Compound  Symmetry  System  Functional  Remark  Result  experimental value
Ge1 O8 Zr3  I-42m  -0.8% [001] uniaxial strain  SCAN+rVV10  -  computed smallest direct gap 4.740 eV  -
digallium triselenide  P6₁  (10-10) plane strained biaxially by +0.5%  SG4  -  computed smallest direct gap 0.935 eV  unstrained Ga2Se3 (α, sphalerite, F-43m): smallest direct gap 2.1 eV
Al2 N5 Sc2 Y1  R3m  (0001) plane strained biaxially by -1%  r2SCAN meta-GGA  -  computed smallest direct gap 1.413 eV  -
C₁₂H₆Se₆  C2/c  -  optB86b-vdW  -  computed smallest direct gap 0.956 eV  -
Br6 K1 V1  F-43m  -  GGA-PBEsol  doubtful: the gap is so narrow that the bands may be crossed or inverted  computed smallest direct gap 0.158 eV  -
Ba2BiI  R-3m  -  HSE06 hybrid DFT  -  computed smallest direct gap 1.600 eV; shear modulus (Hill average) 11.13 GPa; Young's modulus (Hill average) 28.05 GPa; elastic constant C11 38.08 GPa; elastic constant C12 12.50 GPa; elastic constant C13 12.90 GPa  -
carbon oxysulfide  R3m  (10-10) plane strained biaxially by -1%  DD-r2SCANH  -  computed smallest direct gap 8.728 eV  -
Ag1 Li2 Rb1 Te2  P4mm  -  ωB97X  -  computed smallest direct gap 5.394 eV  -
calcium hexafluorotitanate  R-3  -  r2SCAN meta-GGA  -  computed smallest direct gap 5.541 eV  -
Hg1 Mg2 Te3  Imm2  -  HSE06 hybrid DFT  -  computed smallest direct gap 2.064 eV  -
F5 Lu1 Zn1  C2/c  -  HSE06 hybrid DFT  -  computed smallest direct gap 7.405 eV  -
Ba2 Cu1 In1 O3 S1  P4/nmm  -  MN15  -  computed smallest direct gap 3.373 eV; median energy of the optical transitions 9.694 eV  -
C₈H₄N₂  P2₁/c  at 1.5 GPa  evGW@r2SCAN  -  computed smallest direct gap 6.036 eV  -
Ga1 S2 Se4 Y3  P1  -  PBE0  -  computed smallest direct gap 3.219 eV  -
Au1 O2 Sr1  C2/m  -0.5% [010] uniaxial strain  r2SCAN0  -  computed smallest direct gap 4.100 eV  -
Li4Bi2Al2Se3S5  P1  on the lattice of Li4Tl2Al2Se3S5  r2SCAN meta-GGA  -  computed smallest direct gap 2.040 eV  -